Computed values

crystal & case & theory & remark & result \\
\hline
MoOCl4* → MoCl4* + O* on Mo(321) precovered with 7.2 CO/nm² & supercell area of 1.11 nm² & harmonic transition-state theory on rev-vdW-DF2 & this method missed its lab check on clean surfaces' barriers; the saddle has no imaginary mode on a rigid slab; the layer rearranges into a higher form than its reference, and a lower one may exist; any barrier to entering the layer is left out; may be too fast, as any rise to the separated fragments isn't counted; further bonds break past the saddle & log10 of the reactive sticking probability at 300 °C, assuming no blocking by the layer 0.0 \\
Cu(100) (clean surface) & ordered monolayer of the alcohol C18H38O (R-OH → RO* + ½ H2, R = octadecyl) & BEEF-vdW on rev-vdW-DF2 geometries & not checked against measurements; a small difference, which magnifies errors & ΔE per added molecule (3.94 → 4.51 molecules/nm², ΔE < 0 favorable) -2.1 eV; ΔE per added molecule (4.51 → 5.26 molecules/nm², ΔE < 0 favorable) 0.1 eV \\
a Ga vacancy near the interface of HfO2 on GaN(0001) & 4.2 Å into the GaN from interface 2, the N face, (000-1), of GaN against HfO2, at a site bonded to 4 N & hybrid DFT (HSE06) & one site in one model; a metastable level; the defect moves or rebonds away from this site; this method missed its lab check; includes rebonding & vertical CTL from q = +2 to q = +1 with respect to the GaN VBM 2.89 eV; Franck-Condon shift in the final state of the +2 → +1 charge transition 1.41 eV; vertical CTL from q = +1 to q = +2 with respect to the GaN VBM 0.20 eV; Franck-Condon shift in the final state of the +1 → +2 charge transition 1.29 eV; ΔQ (+2/+1) 19.1 amu^½ Å \\
bilayer of H-MoSeTe (Se-Mo-Te from the bottom) on H-MoSeTe (Te-Mo-Se from the bottom) midway between AbA BcB and AbA CaC stacking & stacking notation starts at the bottom, capitals mark anions & HSE06-D3(BJ) on r²SCAN+rVV10 geometries & not checked against measurements; sensitive to the layer spacing, which this method didn't relax & E − E(AbA BcB) 33.90 meV per unit cell \\
a regular Ge-Ge bond with added H and OH near the interface of GeO2 on Ge(001) & 1.1 Å into the Ge from interface 1 & hybrid DFT (HSE06) & one site in one model; a lower structure may be missing; not checked against measurements & passivation reaction energy (negative if exothermic) exchanging atoms with H2 molecules and O2 molecules at a Fermi level at mid-gap of Ge -2.10 eV; passivation reaction energy (negative if exothermic) from H2O (Fermi level at mid-gap of Ge) 0.51 eV \\
a Ge vacancy near the interface of pseudomorphic Ge on Si(001) & 5.1 Å into the Ge from interface 1, at a site bonded to 4 Ge & hybrid DFT (HSE06) & one site in one model; shallow levels aren't counted & thermodynamically stable charge state with the Fermi level at the Ge valence band maximum 0.00 e; stable defect charge at the n-type limit of the Ge gap (E_F = E_CBM) -2 e \\
outward hopping of atomic S at the Rh(100) facet & sulfur at 1.7 atoms/nm², subsurface-to-surface, from the lowest-energy site 2.15–4.3 Å deep to the lowest-energy surface site & r²SCAN+rVV10 + harmonic transition-state theory on rescaled rev-vdW-DF2 geometries and vibrations & not checked against measurements; the saddle leads to a state with a displaced host atom & base-10 logarithm of the rate constant in s⁻¹ at 200 °C 9.3; base-10 logarithm of the rate constant in s⁻¹ at 300 °C 10.0; base-10 logarithm of the rate constant in s⁻¹ at 400 °C 10.5 \\
gaseous B(GeH3)Cl2 & name: dichloro(germyl)borane & binary-encounter-Bethe (BEB) theory on G0W0 levels//ωB97X-D3(BJ) & not checked against measurements & Maxwellian electron-impact ionization rate coefficient at T_e = 2 eV 2.5e-16 m³/s; Maxwellian electron-impact ionization rate coefficient at T_e = 3 eV 2.5e-15 m³/s; Maxwellian electron-impact ionization rate coefficient at T_e = 5 eV 1.8e-14 m³/s; Maxwellian electron-impact ionization rate coefficient at T_e = 10 eV 9.6e-14 m³/s \\